Simulation summary

| Crystal | Symmetry | Case | Theory | Remark | Result |
|---|---|---|---|---|---|
| C16H24Br4CuN2 | C2 | - | DFT-LDA | doubtful: it includes the strain energy of another functional's geometry | heat of formation -0.3 eV atom⁻¹ |
| BaTa4C6 | P4/mmm, No. 123 | - | SevenNet-0 (machine-learned potential) | without LO-TO splitting | highest-frequency Γ mode without LO–TO splitting 583 cm^-1 |
| In2CuCrS4 | Amm2, No. 38 | - | DFT (PBEsol) | - | V/N 22 Å³ per atom |
| K2ZrTaN6 | Fm-3m, No. 225 | - | HSE06 hybrid DFT | - | heat of formation 0.6 eV atom⁻¹ |
| SiGe | I-4m2, No. 119 | - | r2SCAN meta-GGA | - | density 4.946 g cm⁻³; average nearest-neighbor distance 2.561 Å; unit-cell parameter a 4.929 Å; cell parameter along the c axis 2.783 Å; average distance from the Ge site to its 6 nearest neighbors 2.635 Å |
| KP3O8 | C2/m, No. 12 | - | HSE06 hybrid DFT | - | theoretical E_g 7.0 eV |
| Y3Pd2Al7 | R-3m, No. 166 | +2% uniaxial strain along [0001] | r2SCAN+rVV10 | - | theoretical E_g 0.0 eV |
| Ge5S2Se2Te | C2/m, No. 12 | - | PET-OMat-S (machine-learned potential) | without LO-TO splitting | highest-frequency Γ mode without LO–TO splitting 200 cm^-1 |